First-principles data

According to r²SCAN+D3(BJ), a neutral Hf-site vacancy (V_Hf) (4-fold site) in HfSnS3Te [Cm] (24-atom host supercell) has an average displacement of first-nearest-neighbor atoms away from the defect site of -0.053 Å and a maximum displacement of a host atom from its unrelaxed position of 1.510 Å.
At the r²SCAN level, neutral Ti on the Al site (Ti_Al) (6-fold site) in Ti3Al3Si2C4 [P-3m1] (48-atom host supercell) (remark: doubtful: the cells may differ in a second way, such as a distortion that only some of them made, so their differences needn't come from the stated change) shows a maximum displacement of a host atom from its unrelaxed position of 0.166 Å.
According to rVV10, Te substituting for Se in Pb2Cd2S3Se [R-3m] (1 in 4) has a theoretical largest eigenvalue gap in the neighborhood of the Fermi level of 0.496 eV and a theoretical occupied-unoccupied gap of 0.496 eV.
At the PET-OMat-S (machine-learned potential) level, D019 Fe3Ge(10-11) [P63/mmc] (film 15.1 angstroms in thickness) shows a specific surface energy of 1.90 J m⁻².